Calculated properties

Within r2SCAN on HSE06 geometries, Al on Hf's site next to Y on Zr's site in HfZrO4 (Pc) (polar orthorhombic phase, Hf and Zr in alternate (001) planes, charge -1, spin 1/2, about C1 symmetry, nucleus: O with 1 Al at 1.93 Å, 1 Hf at 2.37 Å and 1 Y at 2.45 Å, with the most spin) (remark: this charge is never the stable one) is found to have a quadrupole coupling eQVzz/h of ¹⁷O of -11.9 MHz and a net spin on the atom (in its Voronoi cell) of 0.736 electrons. The molybdenum-silicon pair (Mo_{In}–Si_{In}) in bixbyite indium oxide (charge +2, spin 1, on the In site with 6 O at a mean 2.19 Å and the In site with 6 O at a mean 2.19 Å, about C1 symmetry, nucleus: In with 6 O at 2.11 to 2.35 Å, 3.42 Å from the atom with the most spin) was studied in r2SCAN on HSE06 geometries (remark: the isotropic part lacks core polarization), where its isotropic ¹¹⁵In hyperfine coupling a equals 101 MHz and its axial ¹¹⁵In hyperfine coupling b (A∥ = a + 2b) equals 1.67 MHz. Within HSE06 on r2SCAN geometries, an O atom (bonded to 3 In; 2.63 Å from the defect) at an O vacancy with one H 2.7 Å away (charge -1; as H on metal; the missing O was bonded to 2 In and 1 Zn; the metals nearest to the vacant site are Zn at 1.7 Å, In at 1.7 Å, In at 2.3 Å, Zn at 3.2 Å and In at 3.3 Å) in low-density amorphous InGaZnO₄ (5.53 g/cm³) (remark: such values missed their lab check; a learned potential made the glass; metals trap two of the electrons, and in HSE06 such forms are almost never as stable as charge +1; the sign means little, as η is near 1) is found to have a quadrupole coupling C_Q of ¹⁷O of 3.63 MHz. Mo on Cd's site in zinc-blende CdTe (F-43m) (net spin 3 μB at charge +1 and 4 μB at charge 0) was studied in r²SCAN (remark: such energies were too low in their lab check), where its vertical emission energy if radiative (electron capture at charge +1) equals 0.10 eV, its vertical photoionization energy (electron release from charge 0) equals 0.64 eV, its vertical emission energy if radiative (hole capture at charge 0) equals 0.53 eV and its vertical photoionization energy (hole release from charge +1) equals 1.07 eV.